First-principles data

Formula  Symmetry  System  Method  Result
K2ZnTe2  Ibam  -  r2SCAN+rVV10  bulk modulus 21 GPa
ordered K0.5Li0.5C  Pmmn  -  DFT-r2SCAN  bulk modulus 32 GPa
tantalum triselenide  P2_1/m  -  r2SCAN+rVV10  density 7.94 g/cm³; energy above competing phases -52 meV/atom; cohesive energy 4.87 eV/atom; states at Fermi level 0.15 per eV per atom
CuAlI4  I-4  -  r2SCAN+rVV10  energy of formation -0.58 eV/atom
Nb2BC  Cmcm  -  DFT-PBEsol  energy of formation -0.73 eV/atom
CsDyZnSe3  Cmcm  (130) surface  r2SCAN+rVV10  surface energy 0.43 J/m2
Ag2MgSnO4  C2/c  (001) surface  r2SCAN+rVV10  surface energy 1.06 J/m2
Li4Cr5F30  P-1  -  r2SCAN+U+rVV10  energy of formation -2.46 eV/atom